r2SCAN+rVV10 gives P6/mmm TaB2(10-11) deposited on Cmc21 Mg2PN3(100) (remark: this method failed a lab check: work of separation) a work of separation of 1.07 J/m².
r2SCAN+rVV10 with HSE06 band edges gives Pnma Nb2C(011)/I-42d CdGeAs2(100) (remark: this method failed a lab check: a barrier's change between two metals on one substrate) an electron barrier of 0.13 eV and a hole barrier of 0.33 eV.
r2SCAN+rVV10 predicts that Fm-3m RbF(100) deposited on I4mm BaSrTi2O6(110) [perovskite (100)] has a work of separation of 1.71 J/m², a shortest distance across of 2.07 Å and an interface dipole of -2.65 eV.
HSE06 + SOC predicts that the Si1−xGex (x = 0.65625)–Si1−xSnx (x = 0.09375) heterointerface grown on Ge(001) has an electron barrier from the first layer into the second of -0.397 eV and a calculated first layer's gap of 0.737 eV.
r2SCAN with HSE06 band edges predicts that a ScCu2Ga/β-Ga2O3(001) Schottky contact (remark: this method failed its lab check) has an electron barrier of -0.05 eV and a hole barrier of 4.24 eV.
r2SCAN with HSE06 band edges gives a ScGa3/6H-SiC(000-1) Schottky contact (remark: this method failed its lab check) an electron barrier of 1.76 eV and a hole barrier of 1.15 eV.
r2SCAN+rVV10 gives Pnma Ni2Si(001) deposited on Ia-3d Gd3Ga5O12(110) (remark: this method failed a lab check: work of separation) a work of separation of 2.29 J/m².
r2SCAN+rVV10 with HSE06 band edges gives P42/nmc ZrO2(100) on Pnma GeS(001) a valence offset (film less substrate) of -2.66 eV and a conduction offset (film less substrate) of 1.35 eV.
r2SCAN+rVV10 gives Fm-3m YSb(100) on P21 HfZrO4(001) [ferroelectric hafnia (100)] (remark: this method failed a lab check: work of separation) a work of separation of 1.09 J/m².
HSE06 + SOC predicts that the InxAl1−xP (x = 0.25)–Ge1−xSnx (x = 0.09375) heterointerface grown on Ge(110) (remark: this method failed a lab check: barrier for electrons) has an electron barrier from the first layer into the second of -0.104 eV.
r2SCAN+rVV10 with HSE06 band edges gives C2/c GdNbO4(010) on C2/c Ta2O5(111) (remark: 4f levels left out) a valence offset (film less substrate) of -0.11 eV and a conduction offset (film less substrate) of 0.39 eV.
r2SCAN gives an YIr2/4H-SiC(0001) Schottky contact an interface energy of 1.82 J/m².
r2SCAN predicts that a MoIr/CdSe(0001) Schottky contact has an interface energy of 1.12 J/m².
HSE06 + SOC gives the In0.25Al0.375Ga0.375P–AlAs1−xPx (x = 0.875) heterointerface grown on GaAs(001) an electron barrier from the first layer into the second of -0.344 eV, a hole barrier from the first layer into the second of 0.227 eV, a calculated first layer's gap of 1.982 eV and a calculated second layer's gap of 1.864 eV.
r2SCAN predicts that Si_Ge at the GeO2/Ge(001) heterointerface (1.55×10¹⁴ cm⁻²) (remark: energies inside the oxide are probably several eV too high; an idealized interface; this method failed its lab check) has an energy relative to the main interface site (in place of Ge, in the interior of Ge) of 3.83 eV, an energy relative to the main interface site (in place of Ge, in the sixth atomic layer of Ge) of 3.83 eV, an energy relative to the main interface site (in place of Ge, in the third atomic layer of Ge) of 3.82 eV, an energy relative to the main interface site (in place of Ge, in the first atomic layer of Ge) of 2.00 eV, an energy relative to the main interface site (in place of Ge, in the interface) of 0.00 eV and an energy relative to the main interface site (in place of Ge, in the interior of GeO2) of 0.03 eV.
r2SCAN+rVV10 predicts that P-3m1 HfTe2(0001) deposited on Fm-3m PrH2(111) has a work of separation of 1.54 J/m², a shortest distance across of 3.18 Å and a contact potential of 1.94 eV.